Computed values

We ran HSE06 on r2SCAN geometries on an O atom (bonded to 2 Ga and 1 Zn; 2.87 Å from the defect) at an O vacancy (charge 0; the missing O was bonded to 2 Ga and 1 Zn; nearest metals Ga at 1.7 Å, Zn at 1.9 Å, Ga at 2.9 Å, Ga at 3.0 Å and Ga at 3.6 Å) in amorphous Ga-Zn oxide (Ga:Zn = 1:1) (remark: such values missed their lab check; a learned potential made the glass; includes a lasting rearrangement of the glass; the sign means little, as η is near 1) and found that its oxygen-17 quadrupolar coupling C_Q is 4.00 MHz.
When an O atom (bonded to 1 In, 2 Ga and 1 Zn; 2.69 Å from the defect) at interstitial H (charge -1; as a hydroxyl; nearest metals Ga at 2.3 Å, Ga at 2.4 Å, In at 2.5 Å, Ga at 2.6 Å and In at 2.9 Å) in amorphous In-Ga-Zn oxide (In:Ga:Zn = 1:2:1) is calculated with HSE06 on r2SCAN geometries (remark: such values missed their lab check; a learned potential made the glass; metals trap two of the electrons, and in HSE06 such forms are almost never as stable as charge +1; includes a lasting rearrangement of the glass), the oxygen-17 quadrupolar coupling C_Q is 3.37 MHz.
When an O atom (bonded to 2 In and 2 Zn; 3.40 Å from the defect) at an O vacancy holding one H (charge +1; as H on metal; the missing O was bonded to 2 In and 2 Zn; nearest metals In at 1.8 Å, In at 2.1 Å, Zn at 2.4 Å, Zn at 2.7 Å and Zn at 2.9 Å) in amorphous indium gallium zinc oxide with an atomic ratio of In:Ga:Zn = 5:1:6 is calculated with r²SCAN (remark: such values missed their lab check; a learned potential made the glass; includes a lasting rearrangement of the glass), the oxygen-17 quadrupolar coupling C_Q is 2.20 MHz and the η_Q is 0.40.
We ran LAK on r2SCAN geometries on an O atom (bonded to 4 In; 3.91 Å from the defect) at interstitial H (charge +1; as a hydroxyl; nearest metals In at 2.5 Å, In at 2.6 Å, In at 2.7 Å, In at 2.8 Å and In at 2.9 Å) in In2O3 in the amorphous phase (remark: such values missed their lab check; a learned potential made the glass; the sign means little, as η is near 1) and found that its oxygen-17 quadrupolar coupling C_Q is -1.53 MHz.